Simulation summary

Crystal; Symmetry; System; Theory; Remark; Result
orthorhombic MoCoSi; Pnma, #62; -; HSE; doubtful: it includes the strain energy of another functional's geometry; E_f -0.29 eV/atom
orthorhombic Ga2B2N3As; Imm2, #44; at the lattice parameters of Al2B2N3As; r²SCAN; -; hole effective mass mh* harmonically averaged over directions 0.556 m₀